| compound | space group | case | functional | remark | result |
|---|---|---|---|---|---|
| α-quartz SiO2(10-10) with 7.6 vicinal silanols per nm² | - | ordered monolayer of the silanetriol C10H7F17O3Si (O-H* + R-Si(OH)3 → O-Si(OH)2R* + H2O, R = 1H,1H,2H,2H-perfluorodecyl), coverage 2.55 molecules nm⁻², 2 per surface cell | rev-vdW-DF2 | this kind of calculation missed its lab check; such tilts were far too large; the silanes aren't cross-linked | average tail tilt angle from the surface normal 43.5 deg |
| solid Pb(C6H12NS2)2 (C6H12NS2 has SMILES CCN(C(=S)[S-])C(C)C) | - | 2 formula units per primitive cell of the C2/c molecular crystal | rev-vdW-DF2 | this method missed its lab check on differences between like compounds; melting and decomposition are ignored; this method overstates metal-organics' vapor pressures, on average over tenfold; a very soft mode may overstate the entropy and pressure; this functional's sublimation energies depend on the pseudopotentials | decimal logarithm of the saturated vapour pressure in Pa at 25 °C -11.5; decimal logarithm of the saturated vapour pressure in Pa at 225 °C 0.5; decimal logarithm of the saturated vapour pressure in Pa at 275 °C 2.1; decimal logarithm of the saturated vapour pressure in Pa at 325 °C 3.4; solid–vapour equilibrium temperature at 1 Torr 550 K |
| AlN (0001) face with adsorbed fluorine (F/top-layer Al atomic ratio = 0.75) | - | F atom (bonded to H, and to Al of the surface) of intact adsorbed HF, coverage 1.00 × 10¹⁴ cm⁻² | HSE06 ΔSCF on r²SCAN+rVV10 geometries | its lab check passed, but had no case like this; the slab has an unscreened polarization field; partly dissociated, with a bond stretched by over 18%; the slab's own field lowers the top's lines by roughly 0.55 eV against the substrate's; a bond of the surface opens | F 1s BE (vs. E_vac of the adsorbate-free surface, one-point calibration to experiment) 692.94 eV |
| ordered Hf₀.₅Zr₀.₅O₂ | Pc | S replacing O (SO), polar orthorhombic phase, Hf and Zr in alternate (001) planes, charge +1, spin 1/2, on the O site with 2 Hf and 1 Zr at a mean 2.11 Å, about C1 symmetry, nucleus: O with 2 Hf at 2.07 to 2.20 Å and 1 Zr at 2.17 Å, 2.6 Å from the atom with the most spin | DD-PBE0 on HSE06 geometries | this charge is never the stable one | ¹⁷O A_iso -22.3 MHz; A_dip(¹⁷O) (A∥ = A_iso + 2A_dip) -16.7 MHz; atomic spin population (Voronoi partitioning) 0.100 electrons |
| amorphous Ir₄₅Ta₅₅ with one added Zn atom | - | largest interstitial voids as initial sites, relaxed, arithmetic mean over sites | RPBE on r²SCAN geometries | not checked against measurements; a learned potential made the glass; other atoms move most in some hops | insertion energy at the transition state of the easiest hop, with respect to bulk Zn 1.60 eV |
| wet-chemical oxidation of the Si-H bond in a Si(GeH₃)F₂-H cluster representing SiGe by aqueous HO₂⁻ | - | stepwise oxidation mechanism, 3 additional explicit waters, etchant concentration 1 mol/L | ωB97M-V/C-PCM//B3LYP-D4 | this method missed its lab check; probably too high, as this functional overestimates saddles with a long O-O bond | ΔG‡(25 °C, largest rise from reactants or any earlier minimum, incl. off-path) 85.9 kJ mol⁻¹; log₁₀(k_TST/s⁻¹) per bond (25 °C, [etchant] = 1 M) -2.3 |
| initially unpassivated GaN(101̄0) with chlorine adsorbed to an areal density of 2.0 atoms/nm² | - | reaction HCl(g) → Cl(surface) + 1/2 H2(g), 0.99 nm² supercell | r²SCAN+rVV10 | not checked against measurements | coverage-averaged reaction energy, 0 → this coverage -0.79 eV |
| added Sn atom in a-SiOCN (11% H) | - | for q = 0, averaged over cells with only the lowest-energy site of each counted | r²SCAN+rVV10 on r²SCAN geometries | not checked against measurements; the glass is a bond-switching model | solution energy referenced to bulk Sn 1.12 eV; formation energy with μ_Sn set to the energy of an isolated Sn atom -2.27 eV |
| Si₂H₆* on β-Ga₂O₃(010) fluorinated with 2.9 on-top and 8.7 bridging F per nm² | - | coverage 0.73 per nm², reacted: split into SiH2F (with F from the surface, on O) and SiH4 (unbound), 1 Si-H and 1 Si-Si bonds opened and 1 Si-H bond formed | RPBE-D3//r²SCAN+rVV10 | not checked against measurements; the surface is metastable, as it has a lower form; other products may be lower | reaction energy for chemisorption from the gas, with reaction at the surface (negative = exothermic) -1.20 eV |
| zinc-blende GaAs | F4̄3m | Ga-on-As antisite defect (GaAs), total magnetic moment 3 μB for q = +1 and 2 μB for q = 0 | HISS | the spin is unsure; such values missed their lab check | vertical luminescence energy for conduction-band electron capture, initial defect charge +1 1.16 eV; vertical photoionization energy for hole emission from charge state +1 0.56 eV |
| N₂O* on O-precovered Rh(111), 9.9 O nm⁻² | - | supercell area of 1.01 nm² | RPBE//rev-vdW-DF2 | the same calculation in rev-vdW-DF2 missed its lab check on clean surfaces; the search may have missed a lower arrangement of the layer; it binds differently on the clean surface | adsorption energy difference from the bare surface (positive if weaker) -0.11 eV |
| amorphous In-Ga-Zn oxide (In:Ga:Zn = 10:1:1) | - | In atom (neighbours O at 2.06, 2.07, 2.12, 2.16 and 2.17 Å; nearest metal In at 3.14 Å; 4.66 Å from the defect) at an O vacancy holding one H (charge 0; as H on metal; the missing O was bonded to 3 In and 1 Ga; nearest metals Ga at 1.8 Å, In at 2.3 Å, In at 2.5 Å, In at 2.8 Å and In at 3.5 Å) | LAK on r²SCAN geometries | a learned potential made the glass; it may ionize in a larger cell; this form is never the stable one in HSE06 | local s spin magnetization inside the PAW sphere 0.003 electrons; α minus β p-electron population in the atom's PAW sphere 0.003 electrons; d contribution to the atomic spin moment inside the PAW sphere 0.001 electrons |
| Ta solute at the Ir Σ5(310)[001] STGB (fcc) | - | solute coverage of 1.07 nm⁻² | RPBE | the same calculation in r2SCAN missed its lab check | most negative segregation energy among the sites, from the most stable site in bulk Ir (negative = attractive) -0.31 eV |
| corundum (Al₂O₃) | - | Ca–H complex (Ca_{Al}–Hᵢ), charge 0, atom: O with 1 H at 0.98 Å, 3 Al at 1.91 to 2.14 Å and 1 Ca at 2.37 Å, 1.0 Å from the defect | HSE06 ΔSCF on r²SCAN geometries | such values missed their lab check | O 1s XPS chemical shift relative to the defect-free host 1.96 eV |
| the reaction Al(iPr-amd)(C2H5)* → Al(C2H5)* + iPr-amd* on Al/Cu-terminated η2-CuAl(001) (axes b < c < a) | - | iPr-amd: N,N'-diisopropylacetamidinate | r²SCAN+rVV10//rev-vdW-DF2 | the same calculation in rev-vdW-DF2 missed its lab check; a much lower path may exist | forward activation barrier from the adsorbed reactant 1.36 eV |
| reaction Ni(iPr-amd)2* + H* → Ni(iPr-amd)* + HiPr-amd* on Al-terminated NiAl(100) | - | HiPr-amd: N,N'-diisopropylacetamidine, iPr-amd: N,N'-diisopropylacetamidinate | RPBE//rev-vdW-DF2 | this method puts whole depositions too far uphill; an adsorbed state has a lower form, perhaps behind a barrier | reaction energy with each species adsorbed separately -3.87 eV |
| Ti₅Si₃ | P6₃/mcm | one Br atom captured by the Si monovacancy, Br with 9 Ti and 2 Si neighbors | RPBE on rescaled r²SCAN geometries | not checked against measurements | vacancy trapping energy of interstitial bromine neglecting zero-point energy (positive when trapping is favorable) 1.73 eV; zero-point-corrected vacancy binding energy E_bind of interstitial Br (ZPE from r2SCAN, positive when binding is favorable) 1.74 eV |
| AlH(CH₃)₂* → Al(CH₃)₂* + H* on O-precovered, Al-terminated RuAl(100) (16.7 O/nm²) | - | supercell area of 1.07 nm² | RPBE//rev-vdW-DF2 | the surface itself rearranges; the layer rearranges into a lower form than its reference; an adsorbed state may be short-lived; the layer has a lower arrangement that the search missed; only an estimate, as no saddle converged | reverse activation barrier from the separately adsorbed products 1.73 eV |
| ordered PbZr₀.₅Ti₀.₅O₃ | R3m | Au replacing Zr (AuZr) | DD-RSH-CAM | spin-orbit coupling matters here, and is left out; less sure for a partly filled d or f shell | (1+/1−) thermodynamic transition level above the valence band edge 1.17 eV; (1+/1−) thermodynamic transition level below the conduction band edge 3.24 eV |
| the reaction SiH2I2* → SiH2I* + I* on Si-terminated NiSi2(111) precovered with 1.7 PF3 per nm² | - | 1.15 nm² cell | rev-vdW-DF2 | this method missed its lab check on clean surfaces' barriers; only an estimate, as no saddle converged; it binds differently on the clean surface | coverage-induced shift of the transition-state energy from its clean-surface value, both relative to the gas phase -0.17 eV |
| H interstitial in an amorphous In-Al mixed oxide (In:Al = 2:1 by moles of metal) | - | - | DD-PBE0 | a learned potential made the glass; not checked against measurements; in r2SCAN it would probably ionise first at some sites | σ of the lowest single-hop E_m over sites (H transfer from metal to metal, charge -1) 0.35 eV |
| AlNb₃ | Pm3̄n | free-standing (110) nanofilm (thickness 0.64 nm), 7 atomic planes, both surfaces ending in Nb 0.92 Å above the adjacent Al plane as cut | RPBE on rescaled r²SCAN geometries | this method missed its lab check on elements' work functions | Φ 3.38 eV |
| Al(CH3)2 adsorbed on Al-terminated γ-TiAl(110) precovered with 8.8 Cl per nm² | - | 1.37 nm² cell | rev-vdW-DF2 | this method missed its lab check on clean surfaces; the surface itself rearranges; the layer rearranges into a lower form than its reference; an adsorbed state may be short-lived; the search may have missed a lower arrangement of the layer; may include a further rebuilding of the surface; the layer is metastable; it binds differently on the clean surface | adsorption energy difference from the bare surface (positive if weaker) 0.05 eV |
| a-GaZnO (Ga:Zn = 2:1) | - | Zn atom (bonded to 4 O; 3.58 Å from the defect) at interstitial H (charge -1; as H on metal; nearest metals Ga at 1.7 Å, Ga at 1.8 Å, Zn at 2.7 Å, Zn at 3.0 Å and Ga at 3.1 Å) | LAK on r²SCAN geometries | such values missed their lab check; a learned potential made the glass; usually not the lowest form at this charge | ⁶⁷Zn quadrupolar coupling constant C_Q 13.3 MHz |
| amorphous In-Zn oxide (In:Zn = 5:1) | - | O atom (bonded to 3 In; 3.26 Å from the defect) at an O vacancy holding one H (charge +1; as H on metal; the missing O was bonded to 3 In; nearest metals In at 2.1 Å, In at 2.3 Å, In at 2.4 Å, Zn at 3.1 Å and In at 3.8 Å) | r²SCAN | not checked against measurements; a learned potential made the glass; without the cell's charged background, about 0.2 eV higher per unit of positive charge; with the core hole its sign may differ | O 1s binding energy shift without final-state effects, relative to the O average in the defect-free film -0.33 eV; O 1s binding energy shift without final-state effects, relative to the same atom in the absence of the defect 0.20 eV |
| amorphous oxide with a metal composition of In:Ga:Zn = 1:2:1 | - | O atom (bonded to 2 Ga and 1 Zn; 3.49 Å from the defect) at interstitial H (charge -1; as a hydroxyl; nearest metals Zn at 2.3 Å, Zn at 2.4 Å, Ga at 2.6 Å, Zn at 2.8 Å and Ga at 3.1 Å) | LAK on r²SCAN geometries | such values missed their lab check; a learned potential made the glass; metals trap two of the electrons, and in HSE06 such forms are almost never as stable as charge +1 | NQCC C_Q for ¹⁷O 3.74 MHz |
| OH/H-terminated Ge(100)-(2×1) (one of each per dimer, all OH on the same side of the dimer row) | - | surface Ge atom (bonded to 3 Ge, and to O of the adsorbate; 1.6 Å below the adsorbate-free surface's top heavy atom) beside reacted hexafluoroacetylacetone (enol) (turned into C5H3F6O3 (with OH from the slab, on Ge)), coverage 0.78 × 10¹⁴ cm⁻² | r²SCAN ΔSCF on r²SCAN+rVV10 geometries | its lab check passed, but had no case like this; a 3p hole stands in for the 3d one; other products may be lower | Ge 3d5/2 BE (vs. E_vac of the adsorbate-free surface, one-point calibration to experiment) 34.50 eV; Ge 3d5/2 BE shift from the substrate signal 0.66 eV; initial-state contribution to the substrate-referenced germanium 3d5/2 binding-energy shift 0.44 eV; Ge 3d5/2 XPS shift due to final-state effects, measured from the substrate's own peak 0.22 eV |
| hafnon (HfSiO₄) | - | Mn replacing Hf (MnHf), charge +1, spin 2, about Cs symmetry, nucleus: Mn with 6 O at 1.89 to 2.10 Å, part of the defect and with the most spin | HSE06 | the ground state is unsure | atomic spin population (Voronoi partitioning) 3.115 electrons; integrated s spin density inside the atomic PAW sphere 0.017 electrons; net p-electron spin within the atom's projector augmented-wave sphere 0.028 electrons; integrated d spin density inside the atomic PAW sphere 3.064 electrons |
| Sc adatom on a free-standing 1T-PtS₂ monolayer with a nearest-neighbour S divacancy across the layer, one vacancy in the top and one in the bottom face | - | - | rev-vdW-DF2 on r²SCAN+rVV10 geometries | the same calculation in r2SCAN+rVV10 missed its lab check; the empty opening is metastable; a lower state that displaces an atom of the sheet isn't counted | E_sheet + E_free atom − E_sheet+atom at the most stable site 6.61 eV; energy of the most strongly bound site measured from the adatom state on the pristine sheet -2.27 eV |
| an O vacancy holding one H in amorphous In-Ti oxide (In:Ti = 5:1) | - | mean over 3 sites with 2 In + 1 Ti around the site, Fermi level at the conduction band minimum, against ½O2 and ½H2 | HSE06 | a learned potential made the glass; not checked against measurements; single trapped electrons weren't searched, and may be lower in hybrids | formation energy of the defect in the +1 charge state 3.00 eV |
| substitutional C_Si at the coincidence-site interface of C54-structure TiSi₂(001) with bcc-Ta(110) | - | substituting for Si 1.6 Å from the interface plane, one solute atom per 1.18 nm², matched at 6:15 surface cells, rotated by 10.7°, Ta strained by 1.6% and 0.2%, with a the shortest axis and c the longest | r²SCAN | not checked against measurements; an idealized interface, with no sites tried inside the Ta; a lower, rearranged form isn't counted | segregation energy from its most stable form, off the lattice sites beside an empty Si site, in bulk TiSi2 (negative if bound) -1.98 eV |
| single Mg adatom on H-terminated Si(111) (one H per surface Si atom) | - | - | rev-vdW-DF2 | the same calculation in r2SCAN+rVV10 missed its lab check on metal adatoms | ΔE_ads from the free atom (negative = exothermic) -0.142 eV |